DFT results

When Sn₂O₃ [R-3] is calculated with HSE06 hybrid DFT, the theoretical min. direct gap is 3.54 eV, the crystal density is 5.03 g/cc and the ΔE vs. competing phases is 47 meV atom⁻¹.

When ordered Ba₁.₅Sr₁.₅SbN [R-3m] is calculated with HSE06 hybrid DFT, the theoretical min. direct gap is 0.80 eV and the theoretical band-gap energy (incl. SOC) is 0.76 eV.

We ran r²SCAN0 on TiMgDy₂O₆ [P2₁/c] (remark: 4f levels left out) and found that its theoretical min. direct gap is 6.34 eV.

We ran HSE06 hybrid DFT on InZn₂SbO₆ [R3] and found that its theoretical min. direct gap is 3.15 eV.

When Al₂HgS₄ [Fd-3m] is calculated with HSE06 hybrid DFT, the theoretical min. direct gap is 2.37 eV and the theoretical band-gap energy (incl. SOC) is 2.34 eV.

We ran HSE06 hybrid DFT on BaZnP2O7 [P-1] and found that its theoretical min. direct gap is 6.51 eV.

When HfGeO₄ [I4₁/amd] is calculated with HSE06 hybrid DFT, the theoretical min. direct gap is 6.29 eV, the theoretical band-gap energy (incl. SOC) is 6.29 eV, the crystal density is 7.51 g/cc and the ΔE vs. competing phases is 10 meV atom⁻¹.

We ran HSE06 hybrid DFT on ordered CuBSe₀.₅S₁.₅ [C2] and found that its theoretical min. direct gap is 2.56 eV and its theoretical band-gap energy (incl. SOC) is 2.56 eV.

In the lab, In2O3 (Ia-3) shows a band gap of 2.8 eV (cubic, direct), a band gap of 2.61 eV (indirect) and a density of 7.17 g/cm³ (cubic bixbyite, 298 K). We ran r²SCANh on bixbyite In₂O₃ [Ia-3] and found that its theoretical min. direct gap is 2.49 eV, its theoretical band-gap energy (incl. SOC) is 2.49 eV, its crystal density is 7.11 g/cc and its ΔE vs. competing phases is -537 meV atom⁻¹.

We ran HSE06 hybrid DFT on Ag2In2Te3S [C2] and found that its theoretical min. direct gap is 1.06 eV.

When FeB₂O₄ [C2/c] is calculated with HSE06 hybrid DFT, the theoretical min. direct gap is 3.65 eV, the crystal density is 4.18 g/cc and the ΔE vs. competing phases is 32 meV atom⁻¹.

When SrGa₂Se₄O₁₂ [P-1] is calculated with HSE06 hybrid DFT, the theoretical min. direct gap is 5.84 eV, the theoretical band-gap energy (incl. SOC) is 5.80 eV, the crystal density is 4.61 g/cc and the ΔE vs. competing phases is -10 meV atom⁻¹.